Computed values

compound & system & theory & remark & isotropic ¹¹⁵In hyperfine coupling [MHz] & principal ¹¹⁵In hyperfine value (smallest in size) [MHz] & principal ¹¹⁵In hyperfine value (middle in size) [MHz] & principal ¹¹⁵In hyperfine value (largest in size) [MHz] \\
\hline
non-crystalline InGaZnO$_4$ formed by cooling at 3 kelvin per picosecond & In atom (neighbours O at 2.07, 2.08, 2.21, 2.27, 2.31 and 2.37 Å; nearest metal Zn at 3.06 Å; 4.49 Å from the defect) at an O vacancy (charge +1; the missing O was bonded to 1 In, 1 Ga and 1 Zn; nearest metals Ga at 1.6 Å, Zn at 1.8 Å, In at 2.0 Å, Zn at 3.4 Å and In at 3.4 Å) & HSE06 on r²SCAN geometries & not checked against measurements; a learned potential made the glass; this method's Ga and In couplings were 30 to 70% too small in two measured radicals; the isotropic part lacks core polarization; this form is never the stable one in HSE06 & 135 & 131 & 131 & 143 \\